r²SCAN+rVV10 run on short-circuited WN(0001)/ZrO2(111)/WN(0001) capacitor with a polar Pca2_1 film and N-terminated electrodes, 6 cation planes thick, NiAs-type WN strained to fit the film, abrupt single-domain model, polarization counted from cubic fluorite, at the interface that the polarization points away from (remark: not checked against measurements; an electrode reconstructed) finished: N_contacts/A for O(film)–N(electrode) = 2.2 per nm², minimum d(O–N) across the interface (film O, electrode N) = 1.32 Å, average contact length d_avg from oxygen in the film to nitrogen in the electrode = 1.32 Å, N_contacts/A for Zr(film)–N(electrode) = 4.4 per nm², minimum d(Zr–N) across the interface (film Zr, electrode N) = 2.46 Å, average contact length d_avg from zirconium in the film to nitrogen in the electrode = 2.57 Å